First-principles data

Crystal; Space group; System; Functional; Result
Cu3Au-type VIr3(111) slab; -; 11.0 Å thick film; DFT (r2SCAN); electronic density of states near the Fermi level (within about 0.2 eV) 0.759 states/eV per atom
CsMnP(100) slab; P4/nmm; 3.8 Å thick film; DFT-PBEsol; "electronic density of states near the Fermi level (within about 0.2 eV) 0.673 states/eV per atom; spin polarization near EF -52.59 %; largest on-site spin moment 2.582 μB"